1. MoO9W2 [Cmmm]: GGA-PBE enthalpy of formation -2.03 eV per atom
2. CGeSi2 [P3m1]: r²SCAN (remark: doubtful: it includes the strain energy of another functional's geometry) enthalpy of formation 0.26 eV per atom
3. N2TiW [P3m1]: GGA-PBE enthalpy of formation -0.76 eV per atom
4. Al2C4Hf3Ti3 [P-3m1]: GGA-PBEsol enthalpy of formation -0.80 eV per atom
5. HfNbVWO8 [Pmmm]: GGA-PBEsol enthalpy of formation -2.53 eV per atom
6. Co2IrSi6 [P-3m1]: PET-OMat-S (machine-learned potential) enthalpy of formation -0.45 eV per atom
7. AlInN4Sc2 [R-3m]: GGA-PBE (remark: doubtful: it includes the strain energy of another functional's geometry) enthalpy of formation -1.13 eV per atom
8. β-tin(IV) nitride: GGA-PBE enthalpy of formation 0.34 eV per atom
9. SSeSn, 2D slab: GGA-PBE enthalpy of formation -0.36 eV per atom
10. IrMnNbNi [Pmm2]: GGA-PBEsol enthalpy of formation -0.22 eV per atom
11. Cd4Ni2Se3Te3 [Pm]: GGA-PBE enthalpy of formation -0.29 eV per atom
12. InSbPAs [Pmm2]: LAK (remark: doubtful: it includes the strain energy of another functional's geometry) enthalpy of formation 0.09 eV per atom